r²SCAN gives V4NbB6 (Cmmm) a shear modulus of 240 GPa and a Young's modulus of 564 GPa.
r²SCAN predicts that WTiB4 (Immm) has a shear modulus of 227 GPa and a Young's modulus of 545 GPa.
PBEsol predicts that Sc5Hf2N7 (Immm) has a shear modulus of 182 GPa and a Young's modulus of 434 GPa.
r²SCAN predicts that Y12CaLi3O12N4 (Im-3m) has a shear modulus of 103 GPa and a Young's modulus of 253 GPa.
r2SCAN+U predicts that CuVO3 (R3c) has a shear modulus of 36.2 GPa and a Young's modulus of 99.8 GPa.
r2SCAN+rVV10 gives In2HgTe4 (P-42m) a shear modulus of 15 GPa and a Young's modulus of 39 GPa.
r²SCAN predicts that NiLuSi (Pnma) has a shear modulus of 77 GPa and a Young's modulus of 192 GPa.
r2SCAN+rVV10 predicts that Ni3Mo5Si6N12F12 (Pm) has a shear modulus of 50 GPa and a Young's modulus of 126 GPa.